First-principles data

crystal	space group	method	result
Mo2RuNi	Pmmm	r²SCAN	room-temperature resistivity 19.3 uOhm cm
tetragonal K2CdSiSe4	I-4, no. 82	r2SCAN+D3(BJ)	softest optical mode frequency at q = 0 (negative if unstable) 41.89 1/cm; mean electronic dielectric constant ε∞ 4.668; polarization-averaged long-wavelength refractive index 2.161; refractive index difference ne − no -0.116